Simulation summary

| Crystal | System | Functional | Remark | Stable charge from the valence band maximum to the conduction band minimum of GaAs [e] |
|---|---|---|---|---|
| Ga dangling bond (backed by two As and one O) with added Cl near the interface of Al2O3 on Ga-terminated GaAs(001) | 0.5 Å into the GaAs from interface 2, the lower cation-terminated (001) face of GaAs against Al2O3 | r2SCAN meta-GGA | one site in one model; shallow levels aren't counted; a lower structure may be missing | 0.00 |